Simulation summary

crystal, space group, case, measured, method, result
RhLiH₃, "Pm3̄m, #221", -, -, GGA-PBEsol, net spin moment 0.0 μ_B/atom
InMg₃, "Fm3̄m, #225", compare: structure, -, GGA-PBE, PBE-optimized volume 22.92 A^3/atom; formation energy (DFT-PBE) -0.037 eV per atom
LiK₅Sb₂, "P6₃/mmc, #194", -, -, r²SCAN, net spin moment 0.0 μ_B/atom
BiYF₆, "Amm2, #38", -, -, r²SCAN, formation enthalpy -3.5 eV per atom
NbCaB₄, "P6/mmm, #191", -, -, r²SCAN, computed bandgap 0.0 eV
beta-platinum dioxide, -, "temperature: 300, grain: 20", -, Boltzmann equation in r²SCAN, "Tr(κL)/3 at 300 K from DFT (r2SCAN) and the Boltzmann transport equation 124.68 W/mK; lattice thermal conductivity along the least conductive direction at 300 K (BTE, r2SCAN) 88.69 W/mK; highest-to-lowest directional ratio of lattice thermal conductivity κl at 300 K obtained by solving the BTE with r2SCAN force constants 2.17; mean relative spectral width of the phonon modes at 300 K from Boltzmann transport theory at the r²SCAN level 0.3 %; off-diagonal fraction κOD/κL at 300 K (BTE, r2SCAN) 0.0 %; κL (r2SCAN, T = 300 K, grain size 20 nm) 17.2 W/mK"
CsV₃O₁₂SeTe, "P6₃, #173", -, -, GGA-PBEsol, D_calc 4.45 g/cm³
NbS2Br2, P-1, -, -, r²SCAN+D4, D_calc 4.23 g/cm³; formation energy with respect to competing phases -47 meV atom⁻¹
Ga₅Si₁₁As₄, "R3m, #160", -, -, "PBEsol, Reuss's bound at 300 K", Reuss lower bound on the bulk modulus at T = 300 K from GGA-PBEsol 79 GPa
NiAs-type ScTe, P63/mmc, -, "density = 5.65 g/cm³ (hexagonal, 298 K)", r²SCAN+rVV10, D_calc 5.66 g/cm³; cohesive energy 4.72 eV per atom; density of states at the Fermi level 0.68 per eV per atom
GaIn₂FeSe₄, "P1, #1", -, -, r²SCAN+rVV10, maximum magnetic moment on an individual atom 3.55 μ_B; net magnetization 0.00 T; magnetic energy difference ΔE = E_other − EFM (lowest-energy other order) -64 meV per magnetic atom
LaBiS3, Pnma, -, -, r²SCAN, electronic dielectric constant 8.94; lowest zone-center optical phonon frequency 30 1/cm; highest Γ-point phonon frequency including LO–TO splitting 318 1/cm
Ru₃ULa₂, "P6₃/mmc, #194", -, -, GGA-PBEsol, charge-current spin polarization Pj (majority spin positive) 0.0 %
SnZr₂B, "P6₃/mmc, #194", -, -, r²SCAN+rVV10, cell volume per atom 19 A^3/atom
ZrTl₂S₃, "P2₁/m, #11", -, -, HSE, computed smallest direct gap 1.57 eV
Ru₃YB₂, "P6/mmm, #191", -, -, r²SCAN, D_calc 8.73 g/cm³; formation energy with respect to competing phases 9 meV atom⁻¹; density of states at the Fermi level 0.61 per eV per atom